First-principles data

We ran r²SCAN on lithium triniobate (P21/c) and found that its strongest Raman line is 536 cm-1, its strongest Raman line percent of area is 12, its strongest Raman line efficiency is 500 ×10⁻⁹ per cm per sr, its total Raman efficiency is 4100 ×10⁻⁹ per cm per sr and its mean electronic permittivity is 5.16. We ran r2SCAN+rVV10 on zinc telluride (F-43m) and found that its mean linear thermal expansion (1000 K) is 8.7 ppm/K and its mean linear thermal expansion (1300 K) is 8.7 ppm/K. When ordered HfSe1.5S0.5 (P-3m1) (600 K) is calculated with r2SCAN+rVV10, the median speed (heat carriers along the best direction) is 2.2 km/s and the median lifetime (heat carriers along the best direction) is 14 ps. When BaLaCrO4 (I4mm) is calculated with r2SCAN+U and HSE06, the largest longitudinal e is 0.79 C/m², the largest longitudinal d is 5.7 pC/N, the largest shear d is 14.4 pC/N, the size of hydrostatic d is 0.9 pC/N, the largest longitudinal g is 25.9 mV m/N and the largest thickness coupling k2 is 1.2 %. When PbBiO(AsO4) (C2/m) is calculated with HSE06, the electronic permittivity is 4.44, the refractive index is 2.11, the birefringence is 0.102, the reflectance below the gap is 0.127 and the electronic polarisability is 15.4 Å³ per formula unit. We ran r2SCAN+SOC on p-type carriers in SbAsTe3 (C2/m) (remark: The undoped crystal's own electrons and holes change the coefficient by 10 μV/K or more up to 10¹⁸ per cm³ at 300 K, up to 10¹⁹ at 600 K and up to 10²⁰ at 900 K, and the second set's often at heavier doping and lower temperature too. Those values, of which some even have their sign reversed, hang on the gap, and on giving electrons and holes the same relaxation time. r2SCAN usually makes a gap too narrow. HSE06 gives these bands a gap of 0.35 eV) and found that its Seebeck coefficient at 900 K (doping 1e+18 per cm³) is -61 μV/K, its Seebeck coefficient at 900 K (doping 1e+19 per cm³) is -29 μV/K, its Seebeck coefficient at 900 K (doping 1e+20 per cm³) is 171 μV/K and its Seebeck coefficient at 900 K (doping 1e+21 per cm³) is 129 μV/K. We ran r2SCAN+rVV10 on Ba3Se4I2 (C2/c) and found that its mean on site force constant (Ba) is 66 N/m, its mean on site force constant (Se) is 96 N/m and its mean on site force constant (I) is 32 N/m. When CaFeO2Cl (C2/m) (at 600 K) is calculated with r2SCAN+U, the frequency below which heat is carried in 100 nm grains (50%) is 83 cm-1 and the frequency below which heat is carried in 100 nm grains (90%) is 299 cm-1.